Calculated properties

Within DFT (LDA), ordered Ta₀.₅Nb₀.₅N (space group #123) (using the TaNbC₂ cell parameters) is found to have a theoretical band gap Eg of 0.00 eV.
nickel hafnium sulfide (Ni₃Hf₂S₂) (space group #166) was studied in PET-OMat-S (machine-learned potential), where its elastic stiffness c44 equals 52.68 GPa, its Poisson's ratio (Voigt–Reuss–Hill average) equals 0.332, its polycrystalline longitudinal sound velocity equals 4.606 km s⁻¹, its transverse wave speed cT in a polycrystalline solid equals 2.310 km s⁻¹ and its elastic Debye temperature θD equals 314.6 K.